{"compound": "NZr", "space_group": "P63/mmc", "system": "(11-20) biaxial strain, ε_∥ = -1.5%, ε_⊥ = 0", "method": "LDA", "softest optical mode frequency at q = 0 (negative if unstable) [1/cm]": 198.6}
{"compound": "ordered W0.5Mo0.5S2", "system": "two-dimensional (2D) nanosheet", "method": "PET-OMat-S+D3(BJ) (machine-learned potential)", "softest optical mode frequency at q = 0 (negative if unstable) [1/cm]": 145.8}
{"compound": "Cu3Au-type Pt3Ti", "method": "LDA", "softest optical mode frequency at q = 0 (negative if unstable) [1/cm]": 108.3}
{"compound": "GaN", "space_group": "P-6m2", "method": "rev-vdW-DF2", "softest optical mode frequency at q = 0 (negative if unstable) [1/cm]": -83.54}
{"compound": "AgI3Na2", "space_group": "P-3m1", "method": "r²SCAN", "softest optical mode frequency at q = 0 (negative if unstable) [1/cm]": 38.11}
{"compound": "W2Ni", "space_group": "Fm-3m", "method": "LDA", "softest optical mode frequency at q = 0 (negative if unstable) [1/cm]": 127.2}
{"compound": "MgCdNF", "space_group": "P3m1", "system": "+3% biaxial strain in the (0001) plane", "method": "PET-OMat-S (machine-learned potential)", "softest optical mode frequency at q = 0 (negative if unstable) [1/cm]": 80.51}
{"compound": "Co3Ni3Ru2", "space_group": "P4mm", "method": "SevenNet-0 (machine-learned potential)", "softest optical mode frequency at q = 0 (negative if unstable) [1/cm]": 109.4}
{"compound": "CaPd5", "space_group": "P6/mmm", "method": "SevenNet-0 (machine-learned potential)", "softest optical mode frequency at q = 0 (negative if unstable) [1/cm]": -35.41}
{"compound": "2H-Ge", "system": "-2.25% uniaxial strain parallel to [11-20]", "method": "PET-OMAD-S (machine-learned potential)", "softest optical mode frequency at q = 0 (negative if unstable) [1/cm]": 55.30}
{"compound": "ordered In0.5Ga0.5Sb", "space_group": "P3m1", "system": "pressurized to 4.5 GPa", "method": "PET-OMAD-S (machine-learned potential)", "softest optical mode frequency at q = 0 (negative if unstable) [1/cm]": 21.34}
{"compound": "CdMg6O7", "space_group": "R-3m", "method": "MACE-MPA-0 (machine-learned potential)", "softest optical mode frequency at q = 0 (negative if unstable) [1/cm]": 73.35}
{"compound": "SiS2-type BeCl2", "method": "r²SCAN+D3(BJ)", "softest optical mode frequency at q = 0 (negative if unstable) [1/cm]": 78.66}
{"compound": "Ca3Fe2O6", "space_group": "I4/mmm", "method": "rigid-ion Morse (force field)", "softest optical mode frequency at q = 0 (negative if unstable) [1/cm]": 65.27}
{"compound": "CIn2S", "space_group": "P3m1", "system": "(0001) plane strained biaxially by +1%", "method": "MACE-MPA-0 (machine-learned potential)", "softest optical mode frequency at q = 0 (negative if unstable) [1/cm]": 50.22}
{"compound": "Na2SnBr3I3", "space_group": "Fmm2", "method": "PET-MAD-S 1.6 (machine-learned potential)", "softest optical mode frequency at q = 0 (negative if unstable) [1/cm]": -26.76}